At the r2SCAN on HSE06 geometries level, Sb substituting for N (SbN) in wurtzite aluminum nitride (charge -1, spin 1/2, about Cs symmetry, nucleus: N with 4 Al at 1.84 to 1.90 Å, 3.22 Å from the atom with the most spin) shows a C_Q(¹⁴N) of -0.30 MHz and a net unpaired spin inside the atomic Voronoi polyhedron of 0.060 electrons. According to r2SCAN on HSE06 geometries, the Be–C complex (BeB–CB) in hexagonal boron nitride (at the measured lattice, charge -1, spin 1/2, about Cs symmetry, nucleus: N with 1 C at 1.40 Å and 2 B at 1.44 to 1.46 Å, 1.4 Å from the atom with the most spin) has a C_Q(¹⁴N) of 1.98 MHz and a net unpaired spin inside the atomic Voronoi polyhedron of 0.012 electrons.